r²SCAN+rVV10 run on I-42m NiSi3P4(102) on P3121 GaAsO4(01-12) finished: work of separation = 1.26 J/m2, shortest interatomic distance across the interface = 1.67 Å, interface dipole = -1.00 eV
r²SCAN+rVV10 run on Pm-3m CoAl(111) grown on I4/m Ti5Se4(110), lattice match 2 finished: work of separation = 2.33 J/m2, shortest interatomic distance across the interface = 2.18 Å, work function difference (CoAl minus Ti5Se4) = 0.875 eV
r²SCAN+rVV10 run on Fd-3m C(100) grown on P-4m2 InGaP2(001) [zincblende (100)] finished: work of separation = 3.44 J/m2, shortest interatomic distance across the interface = 1.90 Å
r²SCAN+rVV10 run on Fm-3m Rh(100) grown on Fd-3m MgRh2O4(100) (remark: this method failed a lab check: work of separation) finished: work of separation = 2.76 J/m2
r²SCAN+rVV10 run on Fm-3m Ag(111) on P2/c YTaO4(010) finished: shortest interatomic distance across the interface = 2.48 Å, interface dipole = 0.509 eV
r²SCAN+rVV10 with HSE06 band edges run on P42/mnm RuO2(110) on P4/nmm LaSF(001) (remark: this method failed a lab check: a barrier's change between two metals on one substrate) finished: electron Schottky barrier = 0.983 eV, hole Schottky barrier = 1.37 eV
r²SCAN+rVV10 run on Im-3m Nb(100) grown on Fm-3m LaN(100) finished: shortest interatomic distance across the interface = 2.04 Å, interface dipole = 1.23 eV
r²SCAN+rVV10 run on Pt(111) on X1 oxyorthosilicate-structured La2SiO5(−101) finished: equilibrium interface separation d_eq = 2.05 Å
r²SCAN+rVV10 run on Pm-3m BaZrO3(110) on Fm-3m BaF2(110) finished: work of separation = 1.16 J/m2, shortest interatomic distance across the interface = 2.21 Å, interface dipole = 0.377 eV
r²SCAN+rVV10 run on Im-3m W(111) grown on I4/mmm Ba4Sb2O(001) (remark: this method failed a lab check: work of separation) finished: work of separation = 1.40 J/m2
r²SCAN+rVV10 with HSE06 band edges run on I4/mmm Sr2ZnN2(110) on a P21/m TiS3(001) substrate finished: band offset VBM(Sr2ZnN2) − VBM(TiS3) = 0.266 eV, band offset CBM(Sr2ZnN2) − CBM(TiS3) = 0.800 eV
r²SCAN+rVV10 run on Ir(001) on scheelite-structured PbWO4(001) finished: equilibrium interface separation d_eq = 1.68 Å